Simulation summary

Calculations on La2Au2Al (space group P4/mbm, No. 127) with r2SCAN+D3(BJ)+SOC yield a mean density of states in a window of roughly ±0.2 eV centred on EF of 0.629 states/eV per atom.

Calculations on K2NaLiTe2 (space group P-4m2) with HSE06 yield a calculated band gap of 3.01 eV.

With r²SCAN, we obtain for Si at the Nb position in monoclinic YNbO4 (1 out of 4) a net magnetic moment of the simulation cell (spin only) of 1 μB and a largest single-site spin moment (m_max) of 0.161 μB.

Calculations on a neutral Zn-site vacancy in Ti4ZnGe7 (space group I-4m2, No. 119) (48-atom simulation cell) with HLE17 yield a mean density of states in a window of roughly ±0.4 eV centred on EF of 0.510 states/eV per atom.

With r²SCAN, we obtain for a (100) film of ZrVSb (thickness: approx. 8 Å, indexing: ordered cell, substitution: Bi for outermost Sb) (remark: doubtful: the cells may be in different spin or electronic states, so their differences needn't come from the stated change) a magnetic moment per atom of 0.38 μ_B/atom.

With PBEsol, we obtain for Li2TlAsSeS3 (space group Cm, No. 8) a ΔHf of -0.62 eV atom⁻¹.

Calculations on MgY2CoO6 (11-20) (space group R-3, No. 148) (slab thickness = 10.8 Å) with vdW-DF2 (remark: doubtful: it includes the strain energy of another functional's geometry) yield a γ_surf of 1.16 J/m2.

Calculations on Ag at the Pt position in CaPtP (space group P-6m2, No. 187) (dopant: Ag, 25%) with PBEsol yield a mean density of states in a window of roughly ±0.4 eV centred on EF of 0.355 states/eV per atom.

With LDA, we obtain for Ge7Sb (space group R3m, No. 160) (remark: doubtful: the cell and its end members may not have kept one structure) an enthalpy of mixing ΔH_mix with respect to pure R-3m antimony and R-3m germanium of 45.28 meV/atom.

Calculations on VMoO5 (space group Cm) with PBEsol+DMFT yield a max. long-lived d moment (PM state) of 0.322 μB and a largest unscreened (instantaneous) d-shell local moment of 1.559 μB.

Calculations on the (110) surface of Pt3Ni5 (space group P4/mmm) (3.8 Å film) with HSE06 (remark: doubtful: it includes the strain energy of another functional's geometry) yield a γ_surf of 1.76 J/m2.

With HISS, we obtain for a neutral Sc-site vacancy (site 2 of 6) in MgSc3N (space group P1, No. 1) (30-atom simulation cell) a mean density of states in a window of roughly ±0.4 eV centred on EF of 0.599 states/eV per atom.

Calculations on a sheet of Ca2CdI6 (space group P-31m, No. 162) (2L) with LDA yield a valence band maximum below the vacuum level of 6.84 eV.

Calculations on Bi at the Si position (site 1 of 3) in Co6HfZr2Si6 (space group I4/mmm, No. 139) (dopant: Bi, 16.7%) with r²SCAN yield a lattice parameter along the a axis of 3.744 Å, a unit-cell parameter c of 30.51 Å, a mean dopant–neighbour distance over the 5 closest atoms of 2.626 Å and a ΔV_atom/V_atom of 7.921 %.

With PET-OMat-S (machine-learned potential), we obtain for Ga2BN3 (space group Imm2, No. 44) a volume of 9.6 A^3/atom.

Calculations on Cd substituting for Al (site 6 of 7) in GaAl7P3As5 (space group Pm) (1 in 14) with HSE06 (remark: doubtful: it includes the strain energy of another functional's geometry) yield an energy of substitution of 2.07 eV.